With TM, we obtain for a (100) surface slab of PdAg4Sn (roughly 9 angstroms thick, using the ordered phase's crystallographic axes, outermost silver atoms replaced by nickel) an electron work function of 4.76 eV.
With r2SCAN, we obtain for a (110) surface slab of Ta4WRu (around 9 angstroms thick, outermost ruthenium swapped out for cobalt) an electron work function of 4.49 eV.
With HSE06, we obtain for the (110) surface of Ca3Mg4Sc in P4/mmm (8.0 Å film) an electron work function of 3.26 eV.
With PBEsol, we obtain for the (11-20) surface of AuSn2Bi in R-3m (6.4 Å film) an electron work function of 4.22 eV.
Calculations on the (11-20) surface of ZrNiGe in P63mc (6.1 Å film) with HSE06 yield an electron work function of 4.37 eV.
Calculations on the (110) surface plane of cubic NiBi2 in Pa-3 (9.2 Å thick layer) with r2SCAN yield an electron work function of 4.08 eV.
With r2SCAN+rVV10, we obtain for the (110) surface plane of tetragonal Ti3TaCoAl5 in P4mm (5.9 Å thick layer) (remark: doubtful: the cells may be in different spin or electronic states, so their differences needn't come from the stated change) an electron work function of 4.26 eV.
With r2SCAN+rVV10, we obtain for the (100) surface of Rh3Pd in I4/mmm (3.8 Å film) an electron work function of 5.17 eV.